r²SCAN run on Cd3 Mg1 Se1 Te3 in #25, -2% uniaxial strain along [010] finished: distance from Cd to its farthest first-shell neighbor = 2.828 Å, strain averaged over the two transverse directions = 0.699 %
HSE06 run on Al1 Cd1 Ga1 S1 Se3 in #1, +1% biaxial strain in the (001) plane finished: distance from Cd to its farthest first-shell neighbor = 2.667 Å, ε⊥ (normal to the (001) plane) = -1.135 %
r²SCAN run on Cd1 Hg1 Se2 in #8, -0.75% biaxial strain in the (001) plane finished: distance from Cd to its farthest first-shell neighbor = 2.657 Å, ε⊥ (normal to the (001) plane) = 0.930 %
HSE06 run on CdHgZn2Se4 in Cm, -2% uniaxial strain along [100] finished: distance from Cd to its farthest first-shell neighbor = 2.640 Å, strain averaged over the two transverse directions = 0.655 %
r²SCAN run on C3 Cd2 N6 Zn1 in #12, +2% biaxial strain in the (010) plane finished: distance from Cd to its farthest first-shell neighbor = 2.420 Å, ε⊥ (normal to the (010) plane) = -1.954 %
HSE06 run on Cd3HgZn2Te6 in Cm, +2% biaxial strain in the (100) plane finished: distance from Cd to its farthest first-shell neighbor = 2.860 Å, ε⊥ (normal to the (100) plane) = -2.456 %
HSE06 run on CdBe3S3Se in Pmm2, +1.5% uniaxial strain along [100] finished: distance from Cd to its farthest first-shell neighbor = 2.505 Å, strain averaged over the two transverse directions = -0.335 %